Computed values

| compound | system | method | remark | result |
|---|---|---|---|---|
| AlCl2 adsorbed on Ni(111) | - | RPBE//rev-vdW-DF2 | the same calculation in rev-vdW-DF2 missed its lab check; some starts fell apart, so it may be short-lived | formation energy (against Al(s), HCl(g) and H2(g)) -2.89 eV |
| atomic O adsorbed on Mo(110) precovered with 1.1 PhEt per nm² | 1.75 nm² cell, PhEt: ethylbenzene | RPBE//rev-vdW-DF2 | the same calculation in rev-vdW-DF2 missed its lab check on clean surfaces | formation energy (against H2O(g) and H2(g)) -1.40 eV |
| N(CH3)2/Al3Ta(110) (Al-terminated) | - | rev-vdW-DF2 | this method missed its lab check | formation energy (against CH4(g), NH3(g) and H2(g)) 0.61 eV |
| CHNC(CH3)NC/Ru(10-15) adsorption system | - | r2SCAN+rVV10//rev-vdW-DF2 | the same calculation in rev-vdW-DF2 missed its lab check | formation energy (against CH4(g), NH3(g) and H2(g)) 4.40 eV |
| SiC(CH3)(NCH3)2/Ir(111) adsorption system | - | RPBE//rev-vdW-DF2 | the same calculation in rev-vdW-DF2 missed its lab check | formation energy (against CH4(g), NH3(g), SiH4(g) and H2(g)) 6.74 eV |
| vacant N site near the interface of Si3N4 on both polar faces of Al0.25Ga0.75N | 2.3 Å into amorphous Si3N4 from interface 2 (N face, (000-1), of Al0.25Ga0.75N), site bonded to 3 Si, EF at the Al0.25Ga0.75N VBM, relative to N2 molecules | HSE06 | one site in one model; the defect moves or rebonds away from this site; not converged with the cell's size; not checked against measurements | formation energy (charge -1) 5.46 eV; formation energy (charge -2) 10.96 eV; formation energy (charge -3) 15.02 eV |
| CH2CNHC/Rh(111) adsorption system | - | rev-vdW-DF2 | this method missed its lab check | formation energy (against CH4(g), NH3(g) and H2(g)) 3.72 eV |
| SiHF2* on the Ni-terminated δ-Ni2Si(100) surface (axes b < a < c) | - | optB88-vdW//rev-vdW-DF2 | the same calculation in rev-vdW-DF2 missed its lab check | formation energy (against HF(g), SiH4(g) and H2(g)) -3.93 eV |